Simulation summary

[rev-vdW-DF2] Mo(CH2CHCH2)Cp(CO)2 adsorbed on Mo(110) precovered with 9.1 CO per nm², 1.75 nm² cell: Mo-H bond length within the adsorbate = 1.94 Å, longest C-C bond length within the adsorbate = 1.49 Å, longest C-O bond length within the adsorbate = 1.34 Å